near-interfacial arsenic vacancy in the Al$_{2}$O$_{3}$/In$_{0.5}$Ga$_{0.5}$As(110) system (depth 5.0 Å into In$_{0.5}$Ga$_{0.5}$As from interface 1 (top In$_{0.5}$Ga$_{0.5}$As(110)/Al$_{2}$O$_{3}$ interface), bonded to 2 Ga and 2 In) was studied in HSE06 (remark: one site in one model; includes a wider rearrangement of the stack; not converged with the cell's size; this method missed its lab check), where its Hubbard U of the defect level, U_eff, with q = -1 as the middle charge state equals 0.80 eV and its Hubbard U of the defect level, U_eff, with q = -2 as the middle charge state equals -0.21 eV. Antisite boron on the nitrogen sublattice paired with a substitutional aluminum impurity at the boron site in h-BN (at the measured lattice, charge +3, spin 1/2, about Cs symmetry, nucleus: B with 3 N at 1.43 to 1.55 Å, 2.47 Å from the atom with the most spin) was studied in HSE06, where its ¹¹B nuclear quadrupole coupling eQV_zz/h equals 3.57 MHz, its asymmetry of the EFG tensor equals 0.61, its spin-up minus spin-down electron count in the atom's Voronoi cell equals 0.027 electrons, its s-projected spin magnetization within the atom's PAW sphere equals 0.002 electrons and its net p-electron spin within the atom's projector augmented-wave sphere equals 0.005 electrons. Within HSE06, Ge on Al's site next to a vacancy of Al in alpha-Al2O3 [R-3c] (in its lowest form at each charge) (remark: the supercell may bias an open shell's anisotropy; not checked against measurements) is found to have a dΔE_f/dε for (001) in-plane biaxial strain (positive in tension), q = -1, ε$_{F}$ = 0 at the VBM of -126 meV/%, a minimum ∂E$_{form}$/∂ε over orientations, uniaxial tension along [100] with lateral relaxation, charge state -1, Fermi level at E$_{v}$ of -56 meV/% and a maximum strain derivative of the defect formation energy over orientations, uniaxial tension along [100], charge state -1, Fermi level at the VBM of -32 meV/%. A substitutional rhodium impurity at the niobium site in ferroelectric LiNbO$_{3}$ (under the most favourable growth conditions for the dopant, Δμ_Rh = -0.69 eV and Δμ_Nb = -7.72 eV relative to the elemental phases) was studied in r²SCAN with HSE06 band edges (remark: a lower state may be missing; the defect may not keep this charge in a larger cell; not checked against measurements), where its formation energy (charge -4, Fermi level at VBM) equals 16.56 eV. Within transition-state theory with Eckart tunneling on PW6B95-D3(BJ)//ωB97X-D3(BJ), the ligand redistribution SnH$_{3}$Cl(g) + AlH$_{3}$(g) → SnH$_{4}$(g) + AlH$_{2}$Cl(g) (remark: not checked against measurements; overstated, as the saddle lies below the reactants) is found to have a common logarithm of the high-pressure limiting rate coefficient in cm³ molecule⁻¹ s⁻¹ at 100 °C of -9.4, a common logarithm of the high-pressure limiting rate coefficient in cm³ molecule⁻¹ s⁻¹ at 200 °C of -9.3, a common logarithm of the high-pressure limiting rate coefficient in cm³ molecule⁻¹ s⁻¹ at 300 °C of -9.4 and a common logarithm of the high-pressure limiting rate coefficient in cm³ molecule⁻¹ s⁻¹ at 400 °C of -9.6. a threefold-coordinated Ge atom bonded to three Si atoms near the interface of strain-relaxed Si$_{0.75}$Ge$_{0.25}$(001) with SiO$_{2}$ (0.5 Å into the Si0.75Ge0.25 from interface 2, total charge +1, reaction: Ge-H + H in a bond of the channel → bare Ge + H2) was studied in HSE06 + transition-state theory with a kT/h prefactor (remark: one path at one site in one model; may include a change elsewhere in the stack; this method missed its lab check), where its common logarithm of the zero-point-corrected back-reaction rate in s⁻¹ at 125 °C equals 5.5 and its common logarithm of the zero-point-corrected back-reaction rate in s⁻¹ at 400 °C equals 8.8. Within RPBE//r²SCAN+rVV10, the reaction 1/2 Br2(g) → Br(surface) on Rh(111) surface carrying 12.1 adsorbed bromine atoms per nm², with no termination before adsorption (0.75 nm² supercell) (remark: r2SCAN+rVV10 missed its lab check; a rebuilt layer, which a real surface needn't reach; r2SCAN+rVV10's magnetism here may be an artefact) is found to have a mean energy change of the reaction on going from zero to this coverage of -0.70 eV and an average reaction energy from 8.0 per nm² to this coverage of -0.15 eV. Within r2SCAN, an O atom (bonded to 2 Ga and 1 Zn; 2.93 Å from the defect) at an O vacancy (charge 0; the missing O was bonded to 3 Ga; nearest metals Ga at 1.4 Å, Ga at 1.9 Å, Ga at 2.7 Å, Zn at 3.2 Å and Ga at 3.5 Å) in gallium zinc oxide (amorphous, 2 Ga per 1 Zn) (remark: not checked against measurements; a learned potential made the glass; with the core hole its sign may differ) is found to have an O 1s binding energy shift without final-state effects, relative to the O average in the defect-free film of 0.04 eV and an initial-state oxygen 1s core-electron binding energy minus that of the same atom without the defect of -0.07 eV.